With r2SCAN+rVV10, we obtain for the point defect Pt_i in antimonselite (Sb2Se3) (remark: this charge state isn't settled) a distance between Pt and its nearest neighbor Sb in the +4 charge state of 2.54 Å, a distance between Pt and its nearest neighbor Se in the +2 charge state of 2.46 Å, a distance between Pt and its nearest neighbor Se in the 0 charge state of 2.42 Å, a distance between Pt and its nearest neighbor Se in the -2 charge state of 2.53 Å and a distance between Pt and its nearest neighbor Se in the -4 charge state of 2.53 Å.